Calculated properties

Within RPBE ΔSCF on r2SCAN+rVV10 geometries, a surface Ta atom (bonded to 5 N, and to Cl of the adsorbate; 0.6 Å below the adsorbate-free surface's top heavy atom; one of 3 alike) beside intact adsorbed SiCl4 on adsorbate-free cubic-phase TaN(100) with structural distortion (coverage 0.65 per nm²) (remark: its lab check passed, but had no case like this; the thin slab distorts; the surface is metastable, as it has a lower form; partly dissociated, with a bond stretched by over 18%; the slab is probably too thin, so it may be 0.4 eV off; at best metastable, as a reacted form is lower) is found to have a Ta 4f7/2 relative binding energy (substrate line set to zero) of -0.15 eV.